DFT results

fayalite (Fe₂SiO₄) was studied in r2SCAN+U, where its specific heat cv at 298 K equals 0.617 J/(g K).
Within DFT-r2SCAN, Sr₃Al₂P₄ (C2/c, #15) is found to have a specific heat cv at 298 K of 0.459 J/(g K).
β-TeO₂ was studied in r2SCAN+rVV10, where its specific heat cv at 298 K equals 0.359 J/(g K).
Sr₄OBr₆ (P6₃mc, #186) was studied in r2SCAN+rVV10, where its specific heat cv at 298 K equals 0.311 J/(g K).
C8H20Cu3N2O14P4 (P-1) was studied in r2SCAN+rVV10, where its specific heat cv at 298 K equals 0.801 J/(g K).
KGd2CuSe4 (Cmcm) was studied in r2SCAN+rVV10, where its specific heat cv at 298 K equals 0.263 J/(g K).
Within DFT-r2SCAN, MgAu₂F₈ (P2₁/c, #14) is found to have a specific heat cv at 298 K of 0.395 J/(g K).
double perovskite Nd₂NiMnO₆ was studied in r2SCAN+U, where its specific heat cv at 298 K equals 0.392 J/(g K).
Sr₂VO₄ (P2₁/c, #14) was studied in r2SCAN+U, where its specific heat cv at 298 K equals 0.491 J/(g K).
MnSbO4 (Cmmm) was studied in r2SCAN+U, where its specific heat cv at 298 K equals 0.450 J/(g K).
CuAsO₄ (C2/m, #12) was studied in r2SCAN+rVV10, where its specific heat cv at 298 K equals 0.507 J/(g K).
SrSe₂F₁₀ (C2/c, #15) was studied in r2SCAN+rVV10, where its specific heat cv at 298 K equals 0.620 J/(g K).
GaBF₄ (Pnma, #62) was studied in DFT-r2SCAN, where its specific heat cv at 298 K equals 0.700 J/(g K).
Within DFT-r2SCAN, rhombohedral HoOF is found to have a specific heat cv at 298 K of 0.309 J/(g K).
Within DFT-r2SCAN, IrPTe (P2₁3, #198) is found to have a specific heat cv at 298 K of 0.191 J/(g K).
Pd3(AsO4)2 (P-1) was studied in DFT-r2SCAN, where its specific heat cv at 298 K equals 0.400 J/(g K).